DFT results

At the r²SCAN+U+rVV10 level, CrMgK2Cl6 in I4/mmm, tetragonal shows a density of 2.50 g/cm³.

At the r²SCAN+U level, V4MgO5 in R3m, rhombohedral shows a density of 5.15 g/cm³.

According to vdW-DF3-opt2, ordered WTe0.5Se0.5S in Pmn21, orthorhombic has a density of 8.75 g/cm³.

According to r2SCAN meta-GGA, Fe2Se5 in Cmm2, orthorhombic has a density of 4.28 g/cm³, a cohesive energy of 3.30 eV/atom and a states at Fermi level of 0.04 per eV per atom.

At the GGA-PBE level, AlLi3N2 in I-42d, tetragonal shows a density of 2.34 g/cm³, an energy above competing phases of 45 meV/atom and a cohesive energy of 3.93 eV/atom. Measurements on AlLi3N2 (cubic, Ia-3) find a density of 2.33 g/cm³ (experimental).

At the r²SCAN+rVV10 level, NbCuK2Se4 in Fddd, orthorhombic shows a density of 4.02 g/cm³, an energy above competing phases of -5 meV/atom and a cohesive energy of 4.03 eV/atom.

At the r2SCAN meta-GGA level, CeCo9Si4 in I4/mcm shows a density of 7.60 g/cm³, an energy above competing phases of -6 meV/atom, a cohesive energy of 5.05 eV/atom and a states at Fermi level of 0.42 per eV per atom.

According to r2SCAN meta-GGA, Cd3Ti2C in P63/mmc, hexagonal has a density of 7.29 g/cm³, an energy above competing phases of -19 meV/atom, a cohesive energy of 3.81 eV/atom and a states at Fermi level of 0.40 per eV per atom.

At the r²SCAN+U level, VCoCsF6 in Imma, orthorhombic shows a density of 4.15 g/cm³ and an energy above competing phases of -16 meV/atom.

According to r2SCAN meta-GGA, GaAu3Na in Pmn21, orthorhombic (spin polarization neglected) has a density of 10.75 g/cm³, a cohesive energy of 3.10 eV/atom and a states at Fermi level of 0.25 per eV per atom.

According to r2SCAN meta-GGA, MoZnN2 in P63mc, hexagonal has a density of 7.49 g/cm³, an energy above competing phases of 8 meV/atom and a cohesive energy of 4.60 eV/atom.

According to r²SCAN+U, Al2MnO4 spinel in Fd-3m, cubic has a density of 4.15 g/cm³ and an energy above competing phases of -35 meV/atom. As measured, it has a density of 4.04 g/cm³ (spinel, X-ray density).

According to GGA-PBE, delta-CuTi in P4/mmm, tetragonal has a density of 6.45 g/cm³, an energy above competing phases of 94 meV/atom, a cohesive energy of 4.46 eV/atom and a states at Fermi level of 1.34 per eV per atom. Experimentally, CuTi (amorphous) has a density of 6.25 g/cm³.

According to r2SCAN meta-GGA, PdGeSe in Pca21, orthorhombic has a density of 7.62 g/cm³, an energy above competing phases of 5 meV/atom, a cohesive energy of 3.94 eV/atom and a states at Fermi level of 0.02 per eV per atom.

At the r2SCAN meta-GGA level, cubic OsNiSr2O6 shows a density of 7.15 g/cm³, an energy above competing phases of -19 meV/atom, a cohesive energy of 5.42 eV/atom and a states at Fermi level of 0.40 per eV per atom.

According to GGA-PBE, Hf3Ga9Ge2 in P4/mmm has a density of 8.65 g/cm³, an energy above competing phases of 68 meV/atom, a cohesive energy of 3.85 eV/atom and a states at Fermi level of 0.35 per eV per atom.